Calculated properties

formula & symmetry & system & method & remark & result & expt. \\
\hline
BaSiP2O8 & C2/m & substitutional S on the O site (4-fold site), site fraction 1/24 & HSE & - & calculated maximum bandgap in the neighbourhood of the Fermi energy 6.571 eV; calculated E_LUMO − E_HOMO 6.571 eV & - \\
intermetallic BaLa4Mg & P4/mmm & - & HSE & - & calculated E_gap 0.0 eV & - \\
La2Rh2Ga & Cmce & (110) surface, 7.6 Å film & r²SCAN & - & avg. NN distance r_NN 2.557 Å; film thickness t from the outermost nuclear positions 6.790 Å; minimum interatomic distance 2.446 Å & - \\
intermetallic BaAu2Sn(11-20) surface & R-3m & d_slab = 11.9 Å & GGA-PBEsol & - & surface energy per unit area 0.6 J m-2 & - \\
TiNb3C2N2 & I4/mmm & Hf substituting for Nb (next to 2 C and 4 N), 1 in 12 & HSE & - & substitutional energy -1.3 eV & - \\
HCdOF & - & thin (010)-oriented layer, ca. 11 Å thick, in the ordered crystal's own setting, outermost F sites occupied by Cl & r²SCAN & - & calculated E_gap 2.5 eV & - \\
intermetallic MgTiCuIn & - & thin (110)-oriented layer, t ≈ 11 Å, outermost In atoms replaced with Sn & HSE & - & D(E) averaged from about 0.2 eV below to about 0.2 eV above E_F 0.356 states/eV per atom; DOS spin polarization near E_F -16.70 %; max. atomic spin moment m_s 1.167 μB & - \\
AuZnGe (gold zinc germanide) & F-43m & (1 1 0) surface, d_slab = 8.6 Å & optB88-vdW & - & work function Φ 4.6 eV & - \\
intermetallic Sc4Co3Ga & P4/mmm & - & GGA-PBEsol & - & magnetic moment 0.1 μ_B/atom & - \\
intermetallic Sc2IrAl & P4/mmm & neutral Sc-on-Al antisite defect, 32-atom cell, μ_i = μ_i(pure element) & PET-MAD-S 1.6 (machine-learned potential) & - & defect formation enthalpy ΔH_f 1.5 eV & - \\
La6CoTe2 (lanthanum cobalt telluride) & P31m & substitutional Ba on the La site (13-fold site), site fraction 1/18 & HISS & - & D(E) averaged from about 0.4 eV below to about 0.4 eV above E_F 0.807 states/eV per atom & - \\
chalcopyrite ZnSiP2 & I-42d & Rh substituting for Zn, 1 in 8 & DD-r2SCANH & doubtful & calculated maximum bandgap in the neighbourhood of the Fermi energy 0.431 eV; total spin moment m_s of the cell 1 μB; max. atomic spin moment m_s 0.370 μB & undoped ZnSiP2 (chalcopyrite, I-42d): band gap = 2.1 eV \\
In5N2AsSb2(0 1 0) surface & Cm & d_slab = 6.0 Å & PET-MAD-S 1.6 (machine-learned potential) & - & surface energy per unit area 0.5 J m-2 & - \\
Ti3AgS6 & P-31c & neutral Ag-on-Ti antisite (site 1 of 2), 40-atom cell & r²SCAN & - & avg. 1NN radial relaxation around the defect (+ outward, − inward) 0.121 Å; max. displacement of host atoms 0.128 Å & - \\
anti-ReO3-type sodium nitride & - & substitutional O on the N site, site fraction 1/8 & HSE & - & D(E) averaged from about 0.4 eV below to about 0.4 eV above E_F 0.077 states/eV per atom & - \\
silicon carbide (SiC) & C2 & substitutional Ge on the Si site (site 2 of 3), site fraction 1/15 & GGA-PBEsol & doubtful: the cells may differ in a second way, such as a distortion that only some of them made, so their differences needn't come from the stated change & substitutional energy 0.8 eV & - \\
MgZnGe3O8 & Cm & - & r²SCAN & - & unit-cell parameter a 9.845 Å; lattice constant b 5.691 Å; c 4.906 Å; angle β between the conventional lattice vectors a and c 101.8 deg & - \\
In3GaAl2P6 (indium gallium aluminum phosphide) & Cm & neutral interstitial Cu atom, 36-atom cell, μ_i = μ_i(pure element) & PET-OMat-S (machine-learned potential) & - & defect formation enthalpy ΔH_f 1.1 eV & - \\
MgSnSi2O6 & R3 & isolated sheet, 1 ML & SevenNet-l3i5+D3(BJ) (machine-learned potential) & - & cleavage energy E_cl 0.3 J m-2 & - \\
Ca2Au4SO7 & C2 & large pair separation & r2SCAN+rVV10 & - & energy of the pair relative to the two isolated defects 0.090 eV & - \\
intermetallic HfSc2Ru2Ga & I4/mmm & - & PET-OMAD-S (machine-learned potential) & - & bulk elastic modulus 131 GPa & - \\
Sr2SiGeF2 & Cm & - & HSEsol & - & calculated E_gap 1.2 eV & - \\
Mg3VRh4 & P4/mmm & - & GGA-PBEsol & - & single-crystal elastic constant C13 112.0 GPa; single-crystal elastic constant C33 196.3 GPa; single-crystal elastic constant C44 83.03 GPa; max. atomic spin moment m_s 0.172 μB; Poisson's ratio (Voigt–Reuss–Hill average) 0.308; longitudinal sound speed in the polycrystalline material 5.448 km s⁻¹ & - \\
Ba8IrO2 (barium iridium oxide) & P-1 & neutral O self-interstitial, simulation box of 33 atoms & r²SCAN & - & max. displacement of host atoms 0.670 Å & - \\
intermetallic IrRh4(1 1 0) surface & I4/m & d_slab = 12.7 Å & HSE & doubtful: it includes the strain energy of another functional's geometry & surface energy per unit area 2.8 J m-2 & - \\
NaAgCl6 (sodium silver chloride) & P-1 & substitutional Br on the Cl site (3-fold site), site fraction 1/24 & DFT-LDA & doubtful: it includes the strain energy of another functional's geometry & substitutional energy 0.1 eV & - \\
intermetallic Y4RhNi3 & Pmm2 & substitutional Pt on the Ni site (site 1 of 3), site fraction 1/12 & PET-OMat-S (machine-learned potential) & - & substitutional energy -1.7 eV & - \\
CaLa2CSn & P4/mmm & neutral interstitial N atom, simulation box of 30 atoms & r²SCAN & - & max. displacement of host atoms 0.124 Å & - \\
B8 magnesium telluride(11-20) surface & - & d_slab = 12.5 Å & HSE12s & - & ionization potential (IP) 6.2 eV & - \\
strontium zinc oxide (SrZnO2) & Pna21 & substitutional N on the O site (site 1 of 2), site fraction 1/16 & PBEsol+D3(BJ) & doubtful: it includes the strain energy of another functional's geometry & substitutional energy 4.7 eV & - \\
intermetallic NbW4Mo & Amm2 & - & GGA-PBEsol & - & cell volume per atom 16 A^3/atom & - \\
intermetallic Nb2PtGa3 & P63/mmc & - & GGA-PBEsol & - & ΔE_f -0.5 eV per atom & - \\